First-principles data

Q: What does r²SCAN+rVV10 give for trigonal LiSrI3 in #156?
A: The mean atomic volume is 40.2 Å³ per atom.

Task: estimate the r²SCAN+rVV10 result for orthorhombic Rb3AlAs2 in #72.
Answer: mean atomic volume 33.6 Å³ per atom

Task: estimate the DFT (PBE) result for cubic nickel chromite.
Answer: E_form -1.59 eV/atom
Measurements on it find a formation enthalpy of -1375.7 kJ/mol (cubic, 298 K).

Task: estimate the DFT (PBE) result for Ta2BAs in P63/mmc.
Answer: G-modulus 132.8 GPa and elastic modulus 327 GPa

Task: estimate the DFT (r2SCAN) result for tetragonal OsPt4InSi in #123.
Answer: bulk modulus B 235 GPa

Q: What does DFT (PBE) give for orthorhombic RbGd2F7 in #39?
A: The E_form is -3.73 eV/atom.

Task: estimate the DFT (r2SCAN) result for hexagonal Y2NiPbP in #194.
Answer: mean atomic volume 22.1 Å³ per atom

Q: What does r²SCAN+U give for triclinic Li3Fe2O5 in #2?
A: The computed direct band gap is 0.53 eV.